Within r²SCAN, substitutional F at the O site in a-InGaZnO with In:Ga:Zn = 1:2:1 (Fermi level at Ec, μ referenced to ½E[F2] and ½E[O2]) (remark: a learned potential made the glass; not checked against measurements) is found to have a standard deviation of the formation energy over sites, charge state +1 of 0.26 eV.
Hf(N(CH3)2)2N adsorbed on Hf/N-terminated HfN(100) was studied in rev-vdW-DF2, where its nearest surface N distance from adsorbate Hf equals 2.11 Å, its shortest bond from adsorbate Hf to surface Hf equals 3.00 Å, its nearest surface Hf distance from adsorbate N equals 2.01 Å, its longest intra-adsorbate Hf-N bond length equals 2.25 Å and its longest intra-adsorbate C-N bond length equals 1.48 Å.
the dissociation of adsorbed Al(CH3)3Cl into adsorbed Al(CH3)3 and Cl on Rh(111) was studied in harmonic transition-state theory on RPBE//rev-vdW-DF2 (remark: an earlier saddle may be higher; the saddle is mainly another motion than the bond's breaking; further bonds break past the saddle), where its log10 kb (s⁻¹ per site, unit coverages) at 300 °C equals 2.8.
Within G₀W₀@r2SCAN + r2SCAN relaxation energies, interstitial C in α-AlF3 (R-3c) (remark: a lower state may be missing; the host's gap may be too narrow; not converged with the cell's size; not checked against measurements) is found to have a (0/+) charge transition level above the VBM of 6.19 eV, a (−/0) charge transition level above the VBM of 9.25 eV and a (2−/−) charge transition level above the VBM of 12.11 eV.
An O atom (neighbours Ga at 1.86 Å (which has 4 O), Ga at 1.92 Å (4 O), In at 2.12 Å (6 O), In at 2.62 Å (6 O); 2.42 Å from the defect) at interstitial H (charge -1; as H on metal; nearest metals Ga at 1.9 Å, In at 2.0 Å, Zn at 2.5 Å, In at 3.0 Å and In at 3.1 Å) in amorphous In-Ga-Zn-O (In:Ga:Zn = 2:1:1) was studied in r²SCAN (remark: not checked against measurements; a learned potential made the glass; usually not the lowest form at this charge; without the cell's charged background, about 0.2 eV higher per unit of positive charge; with the core hole its sign may differ), where its initial-state ΔBE(O 1s) vs. the O mean in the defect-free film equals 0.18 eV and its O 1s binding energy shift in the initial-state approximation, relative to the same atom without the defect equals -0.57 eV.
The reaction Mo(cht)(CO)3 → C10H7MoO3* + H* (by C-H scission; Mo(cht)(CO)3 = tricarbonyl(cycloheptatriene)molybdenum) at a full inhibitor layer of acetylacetone (enol) (bound by Hacac → C5H7O2* + ½ H2; 2.7 per nm²) on pristine W(110) (supercell area 1.48 nm², p_gas = 10 Pa) was studied in transition-state theory on rev-vdW-DF2//r2SCAN+rVV10 (remark: not checked against measurements; with estimated vibrations), where its log10 of the surface reaction rate constant relative to the adsorbed state, k in s⁻¹, T = 250 °C equals -16.2.
Within GGA-PBEsol, the band of the O-H stretch of OH bonded to Ga (one mode per cell) at the reacting site after the step H2O(g) → OH* + H* (at an adatom and the nearest rest atom (bare Ga and bare Ga)) on clean GaN(0001)-2×2 with Ga adatoms (1.0 nm² cell) (remark: not checked against measurements; the product may have lower forms) is found to have an infrared band strength per cell for out-of-plane polarisation of 0.1 km/mol.
Within rev-vdW-DF2, solid Ti(C9H18N2O)2 (C9H18N2O has SMILES CC1(C)C[N-]CCOCC[N-]C1) (molecular crystal, space group P21/c, 4 formula units per primitive cell, hypothetical packing copied from the Zr analogue) (remark: this method missed its lab check on differences between like compounds; this functional's sublimation energies depend on the pseudopotentials) is found to have an electronic energy change on sublimation (no vibrational terms) of 136.0 kJ/mol, a Δ_subH at 298 K (approximated by static Δ_subE − 2RT) of 131.1 kJ/mol, an E(unrelaxed isolated molecule) − E(crystal per molecule) of 140.6 kJ/mol and an energy change on relaxing an isolated molecule from its crystal geometry of -4.6 kJ/mol.
the reaction Sc(N(CH3)2)* → Sc* + N(CH3)2* on Al/Sc-terminated Al3Sc(111) was studied in harmonic transition-state theory on r2SCAN+rVV10//rev-vdW-DF2 (remark: the same calculation in rev-vdW-DF2 missed its lab check on barriers), where its log10 k_fwd (s⁻¹) at 200 °C equals -2.4, its log10 k_fwd (s⁻¹) at 300 °C equals 0.3, its log10 k_fwd (s⁻¹) at 400 °C equals 2.3 and its log10 kb (s⁻¹ per site, unit coverages) at 300 °C equals 9.4.
Within r2SCAN+rVV10, the reaction Ru(C5H5)(CO)2* + H2 → RuH(C5H5)(CO)2* + H* (with that H on an atom that held the fragment, and then RuC7H6O2 leaves to the gas) on amorphous SiO2 with 4.1 OH per nm², carrying the product of O-H* + RuCpEt(CO)2 → O-Ru(C5H5)(CO)2* + C2H6 (1.45 nm² cell) (remark: one patch of a glass that a learned potential made; the precursor's own reaction is doubtful; the slab has a lower form) is found to have a dTS(H–O) of the bond formed in the reaction of 2.11 Å, a dTS(Ru–H) of the bond formed in the reaction of 2.37 Å, an interatomic H–H distance at the TS for a bond that breaks of 0.76 Å, a lower bound on ν_imag of the transition state of 315 cm⁻¹ and a ZPE correction to ETS (reference: separated reactants) of 0.08 eV.
Within GGA-PBEsol, Sc-doped wurtzite GaN with Sc on 50% of cation sites ((0001) layer under equibiaxial strain of -3%, one Ga24Sc24N48 special quasi-random cell, domain-wall-free polarity inversion through the h-BN-like layered structure) (remark: the same calculation in r2SCAN+rVV10 missed its lab check; real films switch at far lower fields) is found to have an intrinsic switching field from the maximum slope of the energy path, forward of 26.3 MV/cm and an intrinsic coercive field from the maximum slope of the switching path, backward of 25.6 MV/cm.
Within r2SCAN+rVV10 with HSE06 band edges, Al on W's site in 2H-WSe2 (P63/mmc) (with the pure elements as reservoirs) (remark: not checked against measurements) is found to have an E_form (EF at midgap) of 2.20 eV and an energetically most favorable charge state, Fermi level halfway between VBM and CBM of -1 e.
Within r2SCAN+rVV10, isolated silver atom on a free-standing hexagonal BN monolayer with a single boron vacancy (at the energy maximum along the penetration reaction coordinate) is found to have a sheet deformation energy of 1.46 eV.
monoclinic (P21/c) ZrO2 with Al on 12.5% of the cation sites and compensating vacancies on 3.12% of the O sites (stress-free, one quasi-random Zr28Al4O62 cell) was studied in r2SCAN+rVV10, where its mean static dielectric constant at fixed strain equals 19.5, its lowest principal clamped static permittivity ε^S equals 16.6, its second-largest principal static permittivity at constant strain equals 20.4 and its largest principal static dielectric constant at fixed strain equals 21.5.
the reaction BHF* → BH* + F* on Mo(321) was studied in harmonic transition-state theory on RPBE//rev-vdW-DF2, where its log10 k_fwd (s⁻¹) at 200 °C equals 9.5, its log10 k_fwd (s⁻¹) at 300 °C equals 10.1, its log10 k_fwd (s⁻¹) at 400 °C equals 10.5 and its log10 kb (s⁻¹ per site, unit coverages) at 300 °C equals 2.4.
Within r2SCAN+rVV10, monoclinic (P21/c) HfO2 with Y on 12.5% of the cation sites and Ta on 12.5% of the cation sites (stress-free, one quasi-random Hf24Y4Ta4O64 cell) is found to have a mean static dielectric constant at fixed strain of 18.4, a lowest principal clamped static permittivity ε^S of 14.9, a second-largest principal static permittivity at constant strain of 19.2 and a largest principal static dielectric constant at fixed strain of 21.1.
Mn migration by the interstitial mechanism in Si2N2O (Cmc21) (path: the lowest for long-range travel along one line, charge +2) was studied in r²SCAN (remark: the supercell may bias an open shell's anisotropy; not checked against measurements), where its ΔP_min, lowest principal value of the transition-state elastic dipole tensor less the orientational average of the ground-state one (P > 0 for expansion) equals 2.1 eV, its intermediate principal component of the activation elastic dipole, saddle point minus orientation-averaged ground state (positive if it expands the crystal) equals 5.3 eV and its largest eigenvalue of ΔPij = Pij(saddle) − ⟨Pij(ground state)⟩ averaged over orientations (positive for lattice expansion) equals 12.8 eV.
V_Si on Si-terminated C49-HfSi2(021) (as-cleaved surface cell kept, top atoms shifted to the lowest minimum found) was studied in GGA-PBEsol (remark: not checked against measurements), where its effective formation energy E_f,eff at T = 300 °C, referenced to the stoichiometric bulk equals 0.82 eV.
the gas-phase reaction Zr(MeCp)Et3 → Zr(MeCp)HEt2 + C2H4 was studied in ωB97M-V//PBE0-D3(BJ) (remark: not checked against measurements), where its reaction enthalpy at 298 K equals 100.6 kJ/mol, its reaction free energy at 298 K and 1 bar equals 59 kJ/mol, its reaction free energy at 500 K and 1 bar equals 28 kJ/mol and its reaction free energy at 700 K and 1 bar equals -3 kJ/mol.
Within r2SCAN+rVV10, initially bare m-ZrO2(-111) after adsorption of 3.0 HBr/nm² (1.33 nm² surface cell) (remark: a rebuilt layer, which a real surface needn't reach; from a provisional projection) is found to have a mean ICOHP of the intact Zr–O back bonds before modification, for surface Zr bonded to 1 Br of the added atoms of -4.16 eV and a mean ICOHP of the intact Zr–O back bonds after modification, for surface Zr bonded to 1 added Br of -4.11 eV.
an SnS-type monolayer of SnTe (at -4% biaxial strain, relaxed from a polar start) was studied in GGA-PBEsol (remark: not checked against measurements; it has no polar well), where its valence band edge Ev relative to the vacuum above the top surface equals -3.443 eV and its CBM energy referenced to the top-surface vacuum level equals -3.143 eV.
Within ωB97M-V//ωB97X-D3(BJ), the gas-phase ion-pair formation e⁻ + ReO3Cl → ReO3⁺ + Cl⁻ + e⁻ (remark: not checked against measurements) is found to have an Eth (thermochemical, 0 K) of 11.25 eV.
Within PW6B95-D3(BJ)//ωB97X-D3(BJ), gaseous Ni(acac)2 (acac: acetylacetonate) (remark: a ground state's spin is unsure) is found to have a singlet–triplet gap (ES − ET) of -3.7 kJ/mol.
Within RPBE//rev-vdW-DF2, an adlayer of EtCp on Ni/Si-terminated NiSi(010) (axes b < a < c) (surface cell area 1.16 nm²) (remark: not checked against measurements) is found to have an average formation energy per adsorbed species at 0.9 per square nanometre, relative to CH4 and H2 in the gas phase of 7.47 eV, an average formation energy per adsorbed species at 1.7 per square nanometre, relative to CH4 and H2 in the gas phase of 7.71 eV, an average formation energy per adsorbed species at 2.6 per square nanometre, relative to CH4 and H2 in the gas phase of 7.91 eV, an average formation energy per adsorbed species at 3.5 per square nanometre, relative to CH4 and H2 in the gas phase of 8.36 eV and an average formation energy per adsorbed species at 4.3 per square nanometre, relative to CH4 and H2 in the gas phase of 8.92 eV.
The reaction F* + H* → HF(g) (recombinative desorption) at an atom of a step's edge and the lower terrace's nearest (Si-F and C-H) on otherwise H-covered 4H-SiC(000-1) with bilayer steps (2.62 nm² cell) was studied in r2SCAN+rVV10 (remark: not checked against measurements; a state with two lone dangling bonds may have a lower, spin-polarized form), where its E_rxn to fully separated products equals 5.08 eV, its ΔE_rxn (adsorbed products, before desorption) equals 4.75 eV and its energy cost of desorbing the gaseous product from the surface equals 0.33 eV.
Au on Hf's site in monoclinic HfO2 (P21/c) (net spin 0 μB at charge +1 and 1 μB at charge 0, in a metastable form at charge 0) was studied in DD-r2SCAN (remark: one charge is never the lowest (negative U); the host also self-traps holes; such values missed their lab check), where its vertical emission energy for radiative hole capture at charge state 0 equals 0.72 eV and its vertical valence-band-to-defect transition energy, initial charge +1 equals 3.38 eV.
A Cl atom (in AlCl; bonded to Al) of the adsorbed product of the step O-H* + O-AlMeCl* → (O)2AlCl* + CH4 (earlier: AlMe2Cl monomer binds at O-H and loses Me as CH4) on hydroxylated (0001) surface of α-Al2O3 with a bridging OH density of 15.3 nm⁻² (at a coverage of 0.73/nm²) was studied in PBEsol ΔSCF on r2SCAN+rVV10 geometries (remark: its lab check passed, but had no case like this; the product may have lower forms), where its Cl 2p3/2 BE (vs. E_vac of the adsorbate-free surface, one-point calibration to experiment) equals 203.23 eV.
Within r2SCAN + a Boltzmann size-effect model, diplatinum silicide (Pt2Si) (I4/mmm) (single-crystalline, (100) top surface, I ∥ [010], specularity parameter p = 0 at all surfaces) (remark: not checked against measurements; its bulk resistivity comes from a calculation that missed its lab check) is found to have a line resistivity at 295 K (5 nm CD, aspect ratio 1) of 43.8 μΩ cm, a line resistivity at 295 K (10 nm CD, aspect ratio 1) of 24.3 μΩ cm and a line resistivity at 295 K (20 nm CD, aspect ratio 1) of 14.4 μΩ cm.
Within r²SCAN, F trapped at a vacancy of N in TiAlN2 (I41/amd) (F next to 3 Al and 3 Ti, including the vacancy's formation, F taken from F2 gas, removed N referred to the pure element) (remark: not checked against measurements) is found to have a solution energy without ZPE correction of 0.18 eV and a solution energy E_sol including zero-point energy of 0.21 eV.
Within r2SCAN + spin-orbit coupling + Boltzmann transport with a constant mean free path, spinel CuZr2S4 (structure optimized with r2SCAN) (remark: not checked against measurements) is found to have a three-axis-averaged transverse orbital Δρ/ρ(0) at Bℓ = 100 T nm (ℓ the mean free path) of 0.49 %, a three-axis-averaged transverse orbital Δρ/ρ(0) at Bℓ = 1000 T nm (ℓ the mean free path) of 18 %, a longitudinal orbital MR (three-axis average, field × mean free path = 100 T nm) of 0.046 % and a longitudinal orbital MR (three-axis average, field × mean free path = 1000 T nm) of 1.2 %.
Within RPBE//rev-vdW-DF2, BOH adsorbed on the Ru (0001) facet (remark: the same calculation in rev-vdW-DF2 missed its lab check) is found to have a formation energy relative to BH3(g), H2O(g) and H2(g) of -2.18 eV.
Within rev-vdW-DF2, an ordered monolayer of the thiol C11H25NS (R-SH → RS* + H*, R = 11-aminoundecyl, H* on a surface anion) on clean Cu2O(111) (surface density 3.23 molecules per nm², 1 in each cell) (remark: this kind of calculation missed its lab check; such changes were mostly too negative; a non-stoichiometric surface may be more stable; includes a rearrangement of the surface) is found to have a vacuum level shift ΔE_vac on coating, excluding band bending of -1.11 eV.